HSE06 ΔSCF on r2SCAN+rVV10 geometries gives a C atom (in C4H12HfO4; bonded to 3 H and O; C-O 1.39 Å; one of 3 alike) of reacted Hf(OMe)4 (turned into C4H12FHfO4 (with F from the slab, on Si)) on β-Si3N4(0001) with 6.0 F and 6.0 NH per nm² (coverage 0.67 per nm²) (remark: its lab check passed, but had no case like this; other products may be lower) a C 1s binding energy (referenced to the vacuum level of the adsorbate-free surface, calibrated to one measured line) of 291.39 eV.
PBE0-D3(BJ)/SMD//B3LYP-D4 predicts that OH⁻-mediated Ge–Si bond scission in the SiGe model cluster GeF₃-SiH₃ in water (3 further explicit waters, etchant at 1 mol/L, associative path) (remark: this method missed its lab check; the change with temperature is unreliable; ωB97M-V's barriers for Ge and SiGe are far above those from measured etch rates) has a log10(k_Eyring/s⁻¹) per bond at 80 °C with 1 mol/L etchant of -9.1.
r2SCAN+rVV10 gives a slab model of the orthorhombic Pbcn Hf₀.₅Zr₀.₅O₂ (011) surface (free-standing, 7 cation layers) (indexed on a 4.9 × 5.7 × 5.2 Å cell, Hf and Zr in alternate planes, bare) (remark: not checked against measurements) an ECN of cation layer 7 from the higher-vacuum-level face of 4.5.
ωB97M-V/SMD//B3LYP-D4 gives the third intermediate in the aqueous cleavage of the Si-N bond of Si(NH2)3-NHSiH3 (a cluster model of silicon nitride) by HF2⁻ (3 further explicit waters, etchant at 1 mol/L, associative path; at this point: adduct) a Si(central)–N(leaving) Wiberg index of 0.36, a charge of the central Si in Knizia's intrinsic atomic orbital scheme of 1.76 e, a q_IAO(leaving N) of -0.96 e and a WBI of the newly formed Si–F bond of 0.49.